Formula, Symmetry, Case, Theory, Principal ¹⁷O hyperfine value (smallest in size) [MHz], Principal ¹⁷O hyperfine value (middle in size) [MHz], Principal ¹⁷O hyperfine value (largest in size) [MHz], Core-polarization part of the isotropic ¹⁷O hyperfine coupling [MHz]
monoclinic HfO2, P21/c, "C on O's site next to Mg on Hf's site, charge +1, spin 1/2, on the O site with 3 Hf at a mean 2.08 Å, about C1 symmetry, nucleus: O with 4 Hf at 2.12 to 2.27 Å and 1 O at 2.42 Å, 2.47 Å from the atom with the most spin", HSE06, -6.65, -6.86, -15.6, 1.77